Computed values

BaSrInRh3O8 (R3m) / DFT-PBEsol (remark: doubtful: the cell and its end members may not have kept one structure) / E$_{mix}$ (ref. Sr$_{2}$InRh$_{3}$O$_{8}$ and Ba$_{2}$InRh$_{3}$O$_{8}$, both R3m): 9.873 meV/atom